Simulation summary

cadmoselite (cadmium(II) selenide), (10-10) surface plane, 3.7 Å film; HSE06@PBE; electron affinity: 3.59 eV; vs observed: CdSe (wurtzite, P63mc): electron affinity 4.95 eV (300 K)